First-principles data

Task: estimate the PBEsol result for FeCoPtAu₅ intermetallic (Pmm2, orthorhombic).
Answer: enthalpy of formation 0.1 eV atom⁻¹

Task: estimate the optB86b-vdW result for Au₈Cd₃ intermetallic (C2/m, monoclinic) (remark: doubtful: it includes the strain energy of another functional's geometry).
Answer: enthalpy of formation -0.1 eV atom⁻¹

Task: estimate the r2SCAN result for RbReF₆ (rubidium rhenium fluoride) (R3̄m, rhombohedral).
Answer: enthalpy of formation -2.6 eV atom⁻¹

Q: What does HSE06 give for TiNbBi intermetallic (P4/nmm, tetragonal)?
A: The enthalpy of formation is -0.1 eV atom⁻¹.

Q: What does HSE06 give for tin carbide (R3m, rhombohedral)?
A: The enthalpy of formation is 0.8 eV atom⁻¹.

Task: estimate the MACE-MPA-0 (machine-learned potential) result for La2Pd2Ag (Cmmm).
Answer: enthalpy of formation -0.7 eV atom⁻¹

Q: What does r2SCAN give for ZrTiFe₂Ir₂Ga₂ (P4̄m2, tetragonal)?
A: The enthalpy of formation is -0.6 eV atom⁻¹.

Q: What does PET-OMat-S (machine-learned potential) give for In₃Al₂P₄As (Imm2, orthorhombic)?
A: The enthalpy of formation is -0.4 eV atom⁻¹.

Task: estimate the rVV10 result for Nb₂SSeTe₂ (P3m1, trigonal) (P3m1 ordered phase, 10% dissimilar pairs).
Answer: enthalpy of formation -0.7 eV atom⁻¹

Q: What does PBEsol give for CsRbWO₄ (cesium rubidium tungsten oxide) (I4̄, tetragonal)?
A: The enthalpy of formation is -2.2 eV atom⁻¹.

Q: What does PBEsol give for Sc2Mn2CSi2 (C2/m) (spins ferromagnetic)?
A: The enthalpy of formation is -0.7 eV atom⁻¹.

Task: estimate the r2SCAN result for CaPbSn₄ intermetallic (Immm, orthorhombic).
Answer: enthalpy of formation -0.2 eV atom⁻¹